the Boltzmann equation for a metal (on r2SCAN's electron-phonon coupling, with PBEsol's spin-orbit correction) predicts that TaSc2C2 (#15) has a r2SCAN electron mean free path at 300 K, including any spin-orbit correction of 9.2 nm, a resistivity due to phonon scattering at 300 K, calculated with the r2SCAN functional and any correction for spin-orbit interaction of 28.61 μΩ·cm, a r2SCAN resistivity of a square wire of width 8 nm at 300 K, including any spin-orbit correction of 53.3 μΩ·cm, a τ_Drude (300 K, r2SCAN, SOC-corrected where applicable) of 23.1 fs, a resistivity anisotropy ρ_max/ρ_min of 2.38 and an e-ph-limited resistivity at 300 K, minimised over current direction of 19.31 μΩ·cm.
phonons alone in r2SCAN, at 300 K gives Zr3GeN (#63) a r2SCAN electron mean free path at 300 K, including any spin-orbit correction of 5.6 nm and an intrinsic (phonon-limited) resistivity ρ at 300 K of 36.78 μΩ·cm.
the Boltzmann equation for a metal (on r2SCAN's electron-phonon coupling, with PBEsol's spin-orbit correction) predicts that GaOs (#221) has a r2SCAN electron mean free path at 300 K, including any spin-orbit correction of 4.5 nm, a resistivity due to phonon scattering at 300 K, calculated with the r2SCAN functional and any correction for spin-orbit interaction of 14.21 μΩ·cm, a r2SCAN resistivity of a square wire of width 8 nm at 300 K, including any spin-orbit correction of 20.5 μΩ·cm, a τ_Drude (300 K, r2SCAN, SOC-corrected where applicable) of 5.5 fs, a ratio of worst-direction to best-direction resistivity in r2SCAN, after any SOC correction of 1.00 and a lowest principal value of ρe-ph at 300 K from r2SCAN with any correction for spin-orbit interaction of 14.21 μΩ·cm.
the Boltzmann equation for a metal (on r2SCAN's electron-phonon coupling, with PBEsol's spin-orbit correction) predicts that Ir7Y4Ge6 (#229) has a r2SCAN electron mean free path at 300 K, including any spin-orbit correction of 6.7 nm, an intrinsic (phonon-limited) resistivity ρ at 300 K of 50.46 μΩ·cm, a r2SCAN resistivity of a square wire of width 8 nm at 300 K, including any spin-orbit correction of 77.2 μΩ·cm, a τ_Drude (300 K, r2SCAN, SOC-corrected where applicable) of 16.6 fs, a ratio of worst-direction to best-direction resistivity in r2SCAN, after any SOC correction of 1.00 and a lowest principal value of ρe-ph at 300 K from r2SCAN with any correction for spin-orbit interaction of 50.46 μΩ·cm.
the Boltzmann equation for a metal (on r2SCAN's electron-phonon coupling, with PBEsol's spin-orbit correction) predicts that PbZr3N (#63) has a r2SCAN electron mean free path at 300 K, including any spin-orbit correction of 4.6 nm, a resistivity due to phonon scattering at 300 K, calculated with the r2SCAN functional and any correction for spin-orbit interaction of 46.32 μΩ·cm, a r2SCAN resistivity of a square wire of width 8 nm at 300 K, including any spin-orbit correction of 28.0 μΩ·cm, a τ_Drude (300 K, r2SCAN, SOC-corrected where applicable) of 10.3 fs, a resistivity anisotropy ρ_max/ρ_min of 5.55 and an e-ph-limited resistivity at 300 K, minimised over current direction of 21.96 μΩ·cm.
phonons alone in r2SCAN, at 300 K gives V5SiC2 (#71) a r2SCAN electron mean free path at 300 K, including any spin-orbit correction of 4.2 nm and an intrinsic (phonon-limited) resistivity ρ at 300 K of 31.82 μΩ·cm.
the Boltzmann equation for a metal (on r2SCAN's electron-phonon coupling, with PBEsol's spin-orbit correction) gives Pt7YSi2 (#139) a r2SCAN electron mean free path at 300 K, including any spin-orbit correction of 20.1 nm, a resistivity due to phonon scattering at 300 K, calculated with the r2SCAN functional and any correction for spin-orbit interaction of 12.14 μΩ·cm, a r2SCAN resistivity of a square wire of width 8 nm at 300 K, including any spin-orbit correction of 30.9 μΩ·cm, a τ_Drude(300 K) of 26.4 fs, a ratio of worst-direction to best-direction resistivity in r2SCAN, after any SOC correction of 1.72 and a lowest principal value of ρe-ph at 300 K from r2SCAN with any correction for spin-orbit interaction of 10.45 μΩ·cm.
the Boltzmann equation for a metal (on r2SCAN's electron-phonon coupling, with PBEsol's spin-orbit correction) gives LuSn2 (Cmcm) a r2SCAN electron mean free path at 300 K, including any spin-orbit correction of 8.4 nm, an intrinsic (phonon-limited) resistivity ρ at 300 K of 19.29 μΩ·cm, a r2SCAN resistivity of a square wire of width 8 nm at 300 K, including any spin-orbit correction of 28.4 μΩ·cm, a τ_Drude (300 K, r2SCAN, SOC-corrected where applicable) of 9.1 fs, a ratio of worst-direction to best-direction resistivity in r2SCAN, after any SOC correction of 1.83 and a lowest principal value of ρe-ph at 300 K from r2SCAN with any correction for spin-orbit interaction of 14.43 μΩ·cm.
phonons alone in r2SCAN, at 300 K gives GaAgLi3 (#11) a r2SCAN electron mean free path at 300 K, including any spin-orbit correction of 10.3 nm and an intrinsic (phonon-limited) resistivity ρ at 300 K of 17.75 μΩ·cm.
the Boltzmann equation for a metal (on r2SCAN's electron-phonon coupling, with PBEsol's spin-orbit correction) predicts that AuY2Te (#63) has a r2SCAN electron mean free path at 300 K, including any spin-orbit correction of 4.9 nm, an intrinsic (phonon-limited) resistivity ρ at 300 K of 63.18 μΩ·cm, a r2SCAN resistivity of a square wire of width 8 nm at 300 K, including any spin-orbit correction of 33.5 μΩ·cm, a τ_Drude (300 K, r2SCAN, SOC-corrected where applicable) of 12.8 fs, a ratio of worst-direction to best-direction resistivity in r2SCAN, after any SOC correction of 13.52 and a lowest principal value of ρe-ph at 300 K from r2SCAN with any correction for spin-orbit interaction of 26.57 μΩ·cm.
the Boltzmann equation for a metal (on r2SCAN's electron-phonon coupling, with PBEsol's spin-orbit correction) predicts that TaTeS (#11) (remark: relaxed again to a c axis 6% longer than its try's) has a r2SCAN electron mean free path at 300 K, including any spin-orbit correction of 2.5 nm and an intrinsic (phonon-limited) resistivity ρ at 300 K of 172.96 μΩ·cm.
phonons alone in r2SCAN, at 300 K predicts that Sc2GeS (#166) has a r2SCAN electron mean free path at 300 K, including any spin-orbit correction of 14.1 nm and an intrinsic (phonon-limited) resistivity ρ at 300 K of 25.82 μΩ·cm.